{"compound": "LuInGa2O6", "space_group": "R3", "system": "-0.8% biaxial strain in the (0001) plane", "method": "PBEsol", "lattice strain perpendicular to the (0001) planes [%]": 0.716}
{"compound": "ordered CdS₀.₅Se₀.₅", "space_group": "R3m, rhombohedral", "system": "(0001) in-plane biaxial strain of +0.5%", "method": "PBE", "lattice strain perpendicular to the (0001) planes [%]": -0.415}
{"compound": "Cu₂Co₃", "space_group": "P3m1, trigonal", "system": "(0001) in-plane biaxial strain of -1%", "method": "PBE", "lattice strain perpendicular to the (0001) planes [%]": 0.630}
{"compound": "RuLaSrBaO₆", "space_group": "R3, rhombohedral", "system": "(0001) in-plane biaxial strain of -1.5%", "method": "PBE", "lattice strain perpendicular to the (0001) planes [%]": 1.576}